Computed values

optB88-vdW gives Cu3Ag3Sn2Sb2 (space group Pm) (remark: doubtful: it includes the strain energy of another functional's geometry) an energy of mixing from Ag3SnSb and Cu3SnSb in the P21/m structure of 9.199 meV/atom.